Simulation summary

Calculations on the bimolecular gas-phase exchange In(CH3)3 + SiH2Cl2 → In(CH3)2Cl + SiH2ClCH3 with CCSD(T)//ωB97X-D3(BJ) (remark: not checked against measurements; its basis overbinds saddles with such heavy atoms, so the barrier is probably too low) yield a 298 K activation enthalpy for the singlet channel measured from the separated-reactant asymptote of 69.9 kJ/mol.